First-principles data

Task: estimate the the study of adsorption in HSE06 (starting from r²SCAN's structures) result for the (110) surface of Ta6SnSb (Pm-3).
Answer: energy of adsorption of OH from the Heyd–Scuseria–Ernzerhof (HSE06) functional -2.601 eV

Task: estimate the the study of adsorption in HSE06 (starting from r²SCAN's structures) result for the (111) surface of Ta5Ga2Sn (Fmmm).
Answer: energy of adsorption of OH from the Heyd–Scuseria–Ernzerhof (HSE06) functional -1.871 eV

Task: estimate the the study of adsorption in HSE06 (starting from r²SCAN's structures) result for the (110) surface of tetragonal BaTiO3 (P4mm).
Answer: energy of adsorption of OH from the Heyd–Scuseria–Ernzerhof (HSE06) functional 1.00 eV

Task: estimate the the study of adsorption in HSE06 (starting from r²SCAN's structures) result for the (010) surface of NaFeSnO4 (Pmc21).
Answer: energy of adsorption of OH from the Heyd–Scuseria–Ernzerhof (HSE06) functional 1.40 eV

Q: What does the study of adsorption in HSE06 (starting from r²SCAN's structures) give for the (011) surface of Mg4NiPb (Immm)?
A: The energy of adsorption of OH from the Heyd–Scuseria–Ernzerhof (HSE06) functional is -1.50 eV, the HSE06 ΔE_ads(Cl) is -2.10 eV and the difference in adsorption energy (Cl minus OH) at the HSE06 level is -0.596 eV.

Q: What does the study of adsorption in HSE06 (starting from r²SCAN's structures) give for the (11-3) surface of SrAu2Al3 (C2/m)?
A: The energy of adsorption of OH from the Heyd–Scuseria–Ernzerhof (HSE06) functional is -1.44 eV, the HSE06 ΔE_ads(Cl) is -1.85 eV and the difference in adsorption energy (Cl minus OH) at the HSE06 level is -0.411 eV.

Q: What does the study of adsorption in HSE06 (starting from r²SCAN's structures) give for the (0001) surface of Ni5Cu3 (R-3m)?
A: The energy of adsorption of OH from the Heyd–Scuseria–Ernzerhof (HSE06) functional is -0.68 eV, the HSE06 ΔE_ads(Cl) is -1.59 eV and the difference in adsorption energy (Cl minus OH) at the HSE06 level is -0.908 eV.

Task: estimate the the study of adsorption in HSE06 (starting from r²SCAN's structures) result for the (110) surface of thortveitite-type In2Ge2O7 (C2/m).
Answer: energy of adsorption of OH from the Heyd–Scuseria–Ernzerhof (HSE06) functional 2.06 eV

Q: What does the study of adsorption in HSE06 (starting from r²SCAN's structures) give for the (100) surface of orthorhombic LaFeO3?
A: The energy of adsorption of OH from the Heyd–Scuseria–Ernzerhof (HSE06) functional is 0.65 eV.

Task: estimate the the study of adsorption in HSE06 (starting from r²SCAN's structures) result for the (010) surface of BiMg2O2(AsO4) (Cmcm).
Answer: energy of adsorption of OH from the Heyd–Scuseria–Ernzerhof (HSE06) functional 1.52 eV

Q: What does the study of adsorption in HSE06 (starting from r²SCAN's structures) give for the (20-1) surface of Ni3Sb2Te2 (Cm) (remark: on one of two sides that nearly tie)?
A: The energy of adsorption of OH from the Heyd–Scuseria–Ernzerhof (HSE06) functional is 0.51 eV, the HSE06 ΔE_ads(Cl) is -0.49 eV and the difference in adsorption energy (Cl minus OH) at the HSE06 level is -1.006 eV.

Task: estimate the the study of adsorption in HSE06 (starting from r²SCAN's structures) result for the (102) surface of NaBi2FeO6 (P21) (slab: large).
Answer: energy of adsorption of OH from the Heyd–Scuseria–Ernzerhof (HSE06) functional 1.42 eV

Task: estimate the the study of adsorption in HSE06 (starting from r²SCAN's structures) result for the (100) surface of dreyerite (BiVO4).
Answer: energy of adsorption of OH from the Heyd–Scuseria–Ernzerhof (HSE06) functional 2.61 eV

Task: estimate the the study of adsorption in HSE06 (starting from r²SCAN's structures) result for the (210) surface of SrZn11 (I41/amd).
Answer: energy of adsorption of OH from the Heyd–Scuseria–Ernzerhof (HSE06) functional -0.91 eV, HSE06 ΔE_ads(Cl) -1.75 eV and difference in adsorption energy (Cl minus OH) at the HSE06 level -0.842 eV

Task: estimate the the study of adsorption in HSE06 (starting from r²SCAN+rVV10's structures) result for the (001) surface of Ba3ScSb3 (P21/c) (remark: at this coverage).
Answer: energy of adsorption of OH from the Heyd–Scuseria–Ernzerhof (HSE06) functional -0.77 eV

Q: What does the study of adsorption in HSE06 (starting from r²SCAN's structures) give for the (10-14) surface of LaGdO2 (R-3m)?
A: The energy of adsorption of OH from the Heyd–Scuseria–Ernzerhof (HSE06) functional is -1.87 eV.

Task: estimate the the study of adsorption in HSE06 (starting from r²SCAN's structures) result for the (111) surface of KNaGdTaO5 (P4/nmm) (slab: large).
Answer: energy of adsorption of OH from the Heyd–Scuseria–Ernzerhof (HSE06) functional 1.02 eV

Task: estimate the the study of adsorption in HSE06 (starting from r²SCAN's structures) result for the (010) surface of AlTaO4 (Pbcn) (slab: large).
Answer: energy of adsorption of OH from the Heyd–Scuseria–Ernzerhof (HSE06) functional 1.76 eV

Q: What does the study of adsorption in HSE06 (starting from r²SCAN's structures) give for the (010) surface of InGa3O6 (P-1)?
A: The energy of adsorption of OH from the Heyd–Scuseria–Ernzerhof (HSE06) functional is 2.45 eV.

Q: What does the study of adsorption in HSE06 (starting from r²SCAN's structures) give for the (211) surface of Sr2MnZrO6 (Fm-3m)?
A: The energy of adsorption of OH from the Heyd–Scuseria–Ernzerhof (HSE06) functional is 0.12 eV.

Q: What does the study of adsorption in HSE06 (starting from r²SCAN's structures) give for the (110) surface of La3AlO6 (Cmc21)?
A: The energy of adsorption of OH from the Heyd–Scuseria–Ernzerhof (HSE06) functional is 1.25 eV.

Task: estimate the the study of adsorption in HSE06 (starting from r²SCAN's structures) result for the (10-10) surface of Ti3GeC2 MAX phase.
Answer: energy of adsorption of OH from the Heyd–Scuseria–Ernzerhof (HSE06) functional -1.10 eV, HSE06 ΔE_ads(Cl) -1.68 eV and difference in adsorption energy (Cl minus OH) at the HSE06 level -0.581 eV

Task: estimate the the study of adsorption in HSE06 (starting from r²SCAN's structures) result for the (11-1) surface of Lu2O2(O2) (C2/m) (slab: large).
Answer: energy of adsorption of OH from the Heyd–Scuseria–Ernzerhof (HSE06) functional 1.70 eV

Task: estimate the the study of adsorption in HSE06 (starting from r²SCAN's structures) result for the (11-20) surface of Ba3Mn2RuO9 (R3m).
Answer: energy of adsorption of OH from the Heyd–Scuseria–Ernzerhof (HSE06) functional -0.64 eV

Q: What does the study of adsorption in HSE06 (starting from r²SCAN's structures) give for the (010) surface of La2O2(O2) (C2/m) (slab: large)?
A: The energy of adsorption of OH from the Heyd–Scuseria–Ernzerhof (HSE06) functional is 0.69 eV.

Task: estimate the the study of adsorption in HSE06 (starting from r²SCAN's structures) result for the (110) surface of thortveitite (Sc2Si2O7) (C2/m).
Answer: energy of adsorption of OH from the Heyd–Scuseria–Ernzerhof (HSE06) functional 2.08 eV